Simulation summary

We ran HSE06 ΔSCF on r²SCAN+rVV10 geometries on a surface O atom (bonded to 2 Hf; level with the adsorbate-free surface's top heavy atom) beside intact adsorbed SiMe2(NMe2)2 on bare (001) surface of monoclinic HfO2 (adsorbed at an areal density of 0.95/nm²) (remark: its lab check passed, but had no case like this; the surface is metastable, as it has a lower form; a bond of the surface opens) and found that its O 1s BE (vs. E_vac of the adsorbate-free surface, one-point calibration to experiment) is 534.92 eV and its O 1s CLS relative to the substrate component is -1.13 eV.

We ran PBEsol ΔSCF on r²SCAN+rVV10 geometries on a surface O atom (bonded to 2 Zr, and to Al of the adsorbate; 0.2 Å below the adsorbate-free surface's top heavy atom) beside the adsorbed product of the step O-H* + AlCl3 → O-AlCl2* + HCl on hydroxylated monoclinic ZrO2(001), with 7.5 bridging OH per nm² (coverage 0.93 per nm²) (remark: its lab check passed, but had no case like this; the product may have lower forms) and found that its O 1s BE (vs. E_vac of the adsorbate-free surface, one-point calibration to experiment) is 535.60 eV and its O 1s CLS relative to the substrate component is 0.47 eV.